{"compound": "bare Mo(110) versus amorphous Si₃N₄ with surface densities of 4.3 nm⁻² NH₂ and 4.3 nm⁻² NH", "system": "initial uptake of MoO2Cl2 after the inhibitor butanoic acid (100 Pa; a layer with a one-molecule gap in each cell wherever it stays), P_prec = 10 Pa", "method": "transition-state theory on rev-vdW-DF2//r2SCAN+rVV10 (no better than guessing on published processes)", "remark": "this method missed its lab check on sticking probabilities; first steps on ideal surfaces, not a film's selectivity; one patch of a glass that a learned potential made; the slab has a lower form; this approach missed its lab check on selectivity", "log10 of the uptake rate ratio of Mo(110) to Si₃N₄ at 250 °C": 11.3}